| compound | space group | case | functional | remark | result |
|---|---|---|---|---|---|
| In4PAsSb2 | P3m1 | (11-20) surface, 8.8 Å film | HSE06 | doubtful: it includes the strain energy of another functional's geometry | surface energy γ 0.35 J/m² |
| IrInO4 | I41md | (110) surface, 4.6 Å film | r2SCAN | - | mean nearest-neighbour distance 1.932 Å; extent of the slab's atomic coordinates along the surface normal 4.370 Å; closest atom–atom distance 1.842 Å |